First-principles data

## tetragonal Na2SrTa2O7 in I4/mmm
r²SCAN results
net moment: 0.0 μB/atom

## rhombohedral As2Te3
HSE06 results
calculated least direct gap: 0.41 eV
experiment: As2Te3 (monoclinic, C2/m): band gap 1.0 eV (0 K)

## Na2PdTeSe in Cmc21
r²SCAN results
density: 4.80 g/cm³
energy above competing phases: 28 meV/atom
cohesive energy: 3.08 eV/atom

## tetragonal BePdS2 in P-4m2
HSE06 results
calculated least direct gap: 2.00 eV

## monoclinic Cd2SbP2I in C2/c
r²SCAN+rVV10 results
volume: 27 Å³/atom

## orthorhombic SnBr2 in Pnma
r²SCAN+rVV10 results
static permittivity: 40

## orthorhombic CsI2Br in Pnma
r²SCAN+rVV10 results
volume: 43 Å³/atom

## BiPdTe in P3m1
r²SCAN+rVV10 results
net moment: 0.0 μB/atom

## trigonal Pr6O8Se in P-31m
a symmetry test for piezoelectricity results
largest harvesting figure e31,f²/ε: 0.0 GPa
hydrostatic piezoelectric coefficient: 0.0 pC/N
largest piezoelectric shear coefficient: 0.0 pC/N
largest coupling of a shear thickness vibration: 0.0 %

## tetragonal ZrZnInAl in P4/mmm
r²SCAN results
density: 6.75 g/cm³
energy above competing phases: 6 meV/atom
states at Fermi level: 0.22 per eV per atom

## rhombohedral HfNbH3 in R3m
r²SCAN results
energy of formation: -0.4 eV/atom

## rhombohedral Li3MgPtAu3 in R-3m
r²SCAN results
net moment: 0.0 μB/atom

## monoclinic Cs4Cu2PdS6 in C2/m
r²SCAN results
net moment: 0.0 μB/atom

## Mg3NiPd2Sn3 in I-4m2
r²SCAN results
net moment: 0.0 μB/atom

## Li3Pt2 in R-3m
r²SCAN results
phonon-limited resistivity at 300 K along the best direction: 3.40 μΩ cm
ratio of the highest to the lowest resistivity by direction: 7.41
phonon-limited resistivity at 77 K by Ziman's formula in r2SCAN: 0.74 μΩ cm
rise of the phonon-limited resistivity with temperature at 300 K in r2SCAN: 0.374 % per K
Drude lifetime of the electrons at 300 K in r2SCAN: 23.9 fs
plasma energy in r2SCAN: 6.55 eV

## Br3Cl in Pmmn
HSE06 results
calculated least direct gap: 2.75 eV

## RbLi3O2 in C2/m
r²SCAN results
calculated band gap: 3.9 eV

## monoclinic NaBiP2Se6 in P21
r²SCAN, of the electrons alone, at long wavelengths results
refractive index: 2.799
birefringence: 0.260

## trigonal HfSeS in P3m1, temperature: 300
Boltzmann equation in PET-OMAD (on a structure that the potential relaxed and DFT didn't) results
mean lattice thermal conductivity at 300 K by the Boltzmann equation in a learned potential: 7.40 W/(m K)
lattice thermal conductivity in its best direction at 300 K by the Boltzmann equation in a learned potential: 10.70 W/(m K)
lattice thermal conductivity in its worst direction at 300 K by the Boltzmann equation in a learned potential: 0.90 W/(m K)
ratio of the best direction's lattice thermal conductivity to the worst's at 300 K by the Boltzmann equation in a learned potential: 12.39
mean lattice thermal conductivity with one isotope of each element at 300 K by the Boltzmann equation in a learned potential: 7.40 W/(m K)
mean width of the phonons, as a share of their frequency, at 300 K by the Boltzmann equation in a learned potential: 3.2 %

## InSn2I5 in I4/mcm
r²SCAN+rVV10 results
holes' distance to the next band at their edge: 0.25 eV
electrons' least distance to the next band, among the states near their edge: 0.61 eV
holes' least distance to the next band, among the states near their edge: 0.10 eV

## RbHf2AsS3 in Cm
r²SCAN with spin-orbit coupling results
Rashba coefficient of the valence edge in r2SCAN: 0.78 eV Å
valley splitting of the valence edge in r2SCAN: 0.000 meV

## tetragonal SnBrF3 in P4/mmm
rev-vdW-DF2 results
net moment: 0.0 μB/atom

## trigonal Ge2Te3I4 in P-3m1
HSE06 results
calculated band gap: 1.1 eV

## TlBr in Cmcm
r²SCAN results
electronic permittivity: 5.37
experiment: TlBr (Pm-3m): electronic permittivity 5.4 (square of refractive index)